Task: estimate the transition-state theory on HSE06-D3(BJ)//r2SCAN+rVV10 result for the reaction C4H7O2* + H2O → nPrCOOH + OH* at a full inhibitor layer of butanoic acid (bound by nPrCOOH + NH2* → C4H7O2* + NH3; 4.3 per nm²) on amorphous Si₃N₄ with surface densities of 4.3 NH₂ and 4.3 NH per nm² (1.16 nm² cell, gas at 10 Pa) (remark: r2SCAN+rVV10 missed its lab check on layers' densities and losses; a higher saddle may lie on the way; a lower path may exist; an unconfirmed saddle; its edge-sharing tetrahedra may be unusually reactive; one patch of a glass that a learned potential made; the slab has a lower form; with estimated vibrations).
Answer: Arrhenius activation energy for reaction from the adsorbed state (250 °C) 1.00 eV, log k (base 10, k in s⁻¹) for the surface reaction from the adsorbed state at 250 °C 5.0, lg(k_rev/s⁻¹), T = 250 °C 6.5 and log10 of the reaction probability per surface collision at 250 °C -5.7

Task: estimate the HSE06-D3(BJ)//r2SCAN+rVV10 result for tris(tert-butoxy)(hydroxy)silane adsorbed on a full inhibitor layer of (dimethylamino)trimethylsilane (bound by SiMe3(NMe2) + H* → SiC3H9* + C2H7N; 2.8 per nm²), less one molecule per cell, on amorphous SiO2 with 4.1 OH per nm² (1.45 nm² cell) (remark: not checked against measurements; one patch of a glass that a learned potential made; the slab has a lower form).
Answer: adsorption energy of the intact molecule, negative when bound -1.00 eV

Q: What does rev-vdW-DF2//r2SCAN+rVV10 give for SiH2I2 adsorbed on a full inhibitor layer of butanethiol (bound by BuSH → C4H9S* + ½ H2; 6.1 per nm²), less one molecule per cell, on clean tungsten (110) surface (1.48 nm² cell) (remark: not checked against measurements; the reference layer relaxed to a lower form)?
A: The adsorption energy of the intact molecule, negative when bound is -0.38 eV.

Task: estimate the r2SCAN+rVV10 result for the reaction [C8H17O3P]H* + MoCl5 → [C8H17O3P]MoCl4* + HCl at a full inhibitor layer of octylphosphonic acid (bound by OctPO3H2 → PC8H18O3* + ½ H2; 5.9 per nm²) on clean molybdenum (110) surface (1.54 nm² cell) (remark: not checked against measurements; from a constrained structure, not a true saddle; the adsorbed precursor is ionized, so this holds only at about one per cell).
Answer: ΔE‡ (from the adsorbed state) 7.77 eV

Q: What does transition-state theory on rev-vdW-DF2//r2SCAN+rVV10 give for the reaction [C2H5S]* + Hf(NMe2)4 → NMe2* + [C2H5S]Hf(NMe2)3 (Hf(NMe2)4 = tetrakis(dimethylamido)hafnium) at a full inhibitor layer of diethyl disulfide (bound by Et2S2 → 2 C2H5S*; 2.5 per nm²) on clean ruthenium (0001) surface (1.57 nm² cell, gas at 10 Pa) (remark: not checked against measurements; from a constrained structure, not a true saddle; with estimated vibrations)?
A: The log k (base 10, k in s⁻¹) for the surface reaction from the adsorbed state at 250 °C is -9.5.

Q: What does r2SCAN+rVV10 give for the reaction HfCl4 → HfCl3* + Cl* at a full inhibitor layer of methanethiol (bound by MeSH + OH* → CH3S* + H2O; 3.3 per nm²), less one molecule per cell, on a-HfO₂ with an OH site density of 6.7 sites/nm² (1.19 nm² cell) (remark: one patch of a glass that a learned potential made)?
A: The Bader charge of the reacting O atom at the transition state is -1.41 e and the Bader charge of the reacting Cl atom at the transition state is -0.74 e.

Q: What does rev-vdW-DF2//r2SCAN+rVV10 give for H2 adsorbed on amorphous Al₂O₃ with 7.2 OH per square nanometre, following O-H* + MoOF₄ → O-MoOF₃* + HF (1.11 nm² cell) (remark: not checked against measurements; one patch of a glass that a learned potential made; the slab has a lower form)?
A: The adsorption energy of the intact molecule, negative when bound is -0.08 eV.

Task: estimate the transition-state theory on r2SCAN+rVV10 result for MoO2Cl2 adsorbed on a full inhibitor layer of butanethiol (bound by BuSH → C4H9S* + ½ H2; 5.6 per nm²) on pristine (100) surface of TiN (1.78 nm² cell, gas at 10 Pa) (remark: not checked against measurements; the reference layer relaxed to a lower form; with estimated vibrations).
Answer: log₁₀ of the equilibrium fractional surface coverage of the undissociated molecule at 400 °C, reactions excluded -10.5

Task: estimate the transition-state theory on rev-vdW-DF2//r2SCAN+rVV10 result for the reaction C6H5S* + H2 → PhSH + H* at a full inhibitor layer of benzenethiol (bound by PhSH → C6H5S* + ½ H2; 5.4 per nm²) on clean copper (111) surface (1.48 nm² cell, gas at 10 Pa) (remark: r2SCAN+rVV10 missed its lab check on layers' densities and losses; may be too slow, as its settled product isn't used).
Answer: Ea,des of the gaseous product at 250 °C (Arrhenius) 0.59 eV and lg(k_des/s⁻¹) for gaseous product desorption, T = 250 °C 11.8

Q: What does optB88-vdW//r2SCAN+rVV10 give for the reaction HfCl4 → HfCl3* + Cl* at a full inhibitor layer of (dimethylamino)trimethylsilane (bound by SiMe3(NMe2) → SiC5H14N* + ½ H2; 2.0 per nm²) on clean rhodium (111) surface (0.99 nm² cell) (remark: not checked against measurements; its electronic state is in doubt; r2SCAN+rVV10's magnetism here may be an artefact; the inhibitors move aside, over an unknown barrier)?
A: The reaction energy from the separated reactants to the adsorbed products is -1.07 eV.

Task: estimate the transition-state theory on r2SCAN+rVV10 result for the reaction Si-H* + MoCl5 → Si-Cl* + MoHCl4 on Si(110), with one H on each top Si atom (1.25 nm² cell, gas at 10 Pa) (remark: this method missed its lab check on sticking probabilities).
Answer: log10 of the first-order pre-exponential factor for reaction of the adsorbed species in s⁻¹ at 250 °C 12.2 and log k (base 10, k in s⁻¹) for the surface reaction from the adsorbed state at 250 °C 3.4

Q: What does transition-state theory on HSE06-D3(BJ)//r2SCAN+rVV10 give for H2 adsorbed on AlN(0001), with NH2 on three in four of the top Al atoms and NH3 on the rest, carrying the product of N-H* + MoO2(acac)2 → N-MoO(OH)(acac)2* (1.00 nm² cell, gas at 10 Pa) (remark: not checked against measurements; the polar slab has an unscreened field; the precursor's own reaction is doubtful; the reference surface relaxed to a lower form)?
A: The log₁₀ of the equilibrium fractional surface coverage of the undissociated molecule at 250 °C, reactions excluded is -7.6.

Q: What does HSE06-D3(BJ)//r2SCAN+rVV10 give for the reaction O-H* + HfCl4 → O-HfCl3* + HCl at a full inhibitor layer of pyridine (bound by pyridine → C5H4N* + H*; 2.0 per nm²) on amorphous MoO₃ with an OH density of 4.1 nm⁻², as a model of native Mo oxide (1.46 nm² cell) (remark: not checked against measurements; a structure isn't fully relaxed; one patch of a glass that a learned potential made)?
A: The reaction energy from the separated reactants to the adsorbed products is -1.01 eV.

Q: What does rev-vdW-DF2//r2SCAN+rVV10 give for the reaction PH2(tBu) → PH(tBu)* + H* (PH2(tBu) = (tert-butyl)phosphine) on Si0.5Ge0.5(100)-(2×1), with one Cl on each dimer atom (1.22 nm² cell) (remark: r2SCAN+rVV10 missed its lab check on barriers; a lower, reacted state exists; one random arrangement of the alloy)?
A: The ΔE‡ (from the adsorbed state) is 1.05 eV.